DFT results

## zincblende gallium(III) nitride(110), 9.5-Å-thick slab
PBE0@PBE results
calculated smallest direct gap: 3.495 eV
observed: bulk GaN (zincblende, F-43m): band gap 3.3 eV (0 K, direct)

## Hf5C4N (R-3m), neutral oxygen interstitial (O_i), 30-atom host supercell, chemical potentials taken from the elemental phases
MACE-MPA-0 (machine-learned potential) results
formation energy: 0.44 eV